DFT results

Calculations on the elementary step Mo(HI)(NH)* → Mo(NH)* + HI* on the Mo/N termination of β-Mo2N(001) with optB88-vdW//rev-vdW-DF2 (remark: the same calculation in rev-vdW-DF2 missed its lab check) yield an activation energy from the adsorbed reactant of 0.37 eV.
Calculations on a silicon interstitial (Si_i) in Si2 Ta1 (space group P6222) with RPBE + dilute-defect thermodynamics (remark: not checked against measurements) yield a low-temperature effective formation energy at exact stoichiometry of 4.04 eV.
With scalar-relativistic Hartree-Fock, we obtain for the V–Sb pair (neutral atoms, isolated) (lowest electronic state found, relative to the separate atoms) (remark: not checked against measurements) an E_int at R = 1.2 Å of 78.88 eV, an E_int at R = 1.3 Å of 53.23 eV, an E_int at R = 1.4 Å of 36.37 eV, an E_int at R = 1.5 Å of 24.93 eV, an E_int at R = 1.6 Å of 17.28 eV and an E_int at R = 1.8 Å of 8.506 eV.
Calculations on CHC adsorbed on Pt(111) (1.29 nm² cell) with rev-vdW-DF2 yield a ΔEf per adsorbate at 0.8 nm^-2 vs. CH4(g) and H2(g), mean of 2.92 eV.
With LAK on r2SCAN geometries, we obtain for an O atom (bonded to 2 Ga and 1 Zn; 2.76 Å from the defect) at interstitial H (charge -1; as H on metal; nearest metals Ga at 1.5 Å, Zn at 2.5 Å, In at 2.5 Å, Ga at 3.0 Å and Zn at 3.4 Å) in amorphous In-Ga-Zn oxide (In:Ga:Zn = 1:3:2) (remark: such values missed their lab check; a learned potential made the glass; usually not the lowest form at this charge) a NQCC C_Q for ¹⁷O of 5.31 MHz.
Calculations on nitrogen replacing oxygen (N_O) in t-HfO2 with G₀W₀@r2SCAN + r2SCAN relaxation energies (remark: the host's gap may be too narrow; not converged with the cell's size; not checked against measurements) yield an ε(+/-) − Ev of 2.40 eV.
With r2SCAN+rVV10//rev-vdW-DF2, we obtain for the surface reaction COOH(a) → CO(a) + OH(a) over Ni-terminated Ni2Si(100) (δ phase, axes b < a < c) (remark: the same calculation in rev-vdW-DF2 missed its lab check) an activation energy from the adsorbed reactant of 0.29 eV.
Calculations on MoCl5 adsorbed on a full inhibitor layer of trimethoxy(propyl)silane (bound by Si(nPr)(OMe)3 → SiC6H15O3* + ½ H2; 1.9 per nm²), less one molecule per cell, on bare (0001) face of ruthenium (1.57 nm² cell, gas at 10 Pa) with transition-state theory on optB88-vdW//r2SCAN+rVV10 (remark: not checked against measurements; with estimated vibrations) yield a log10 θ_mol,eq (fractional, non-reactive) at 400 °C of 0.0.